Computed values

a-SiO2 with an OH site density of 4.1 sites/nm², reaction OH* + Si(nBu)(OH)3 → C4H11O3Si* + H2O (Si(nBu)(OH)3 = butyltrihydroxysilane), 1.45 nm² cell by r2SCAN+rVV10 (remark: one patch of a glass that a learned potential made; the reference surface relaxed to a lower form; the slab has a lower form) -> Si–O separation at the saddle point for the bond that forms 1.79 Å, H-O distance at the transition state (a bond that the reaction forms, shorter of two) 1.17 Å, H-O distance at the transition state (a bond that the reaction forms, longer of two) 1.38 Å, shorter of the two scissile oxygen–hydrogen bond distances at the transition state 1.10 Å, longer of the two scissile O–H bond lengths in the TS geometry 1.22 Å, dTS(Si–O) of the bond cleaved in the reaction 1.78 Å
Si(111), with one H on each top Si atom, etch step (*Si)2SiF2 + H2O(g) → (*Si)SiF2(OH) + *SiH (H2O breaking the Si-Si back bond; once the site has reacted with 1 HF), 1.15 nm² cell by r2SCAN+rVV10 -> interatomic Si-O distance in the activated complex (bond made by the reaction) 1.77 Å, interatomic Si-H distance in the activated complex (bond made by the reaction) 1.85 Å, r(O-H) at the TS, bond broken 1.17 Å, r‡(Si-Si), bond cleaved in the reaction 3.03 Å, ν_imag of the transition state (lower bound) 959 cm^-1